Calculated properties

LAK on r2SCAN geometries run on InGaZnO4 (amorphous, low density, 5.24 g/cm³), Ga atom (bonded to 4 O; 3.26 Å from the defect) at an O vacancy (charge +2; the missing O was bonded to 2 Ga and 1 Zn; nearest metals Ga at 2.2 Å, Zn at 2.3 Å, Ga at 2.6 Å, Zn at 3.0 Å and Ga at 3.3 Å) (remark: such values missed their lab check; a learned potential made the glass; the structure isn't a minimum in HSE06; includes a lasting rearrangement of the glass) finished: quadrupole coupling C_Q of ⁷¹Ga = 12.0 MHz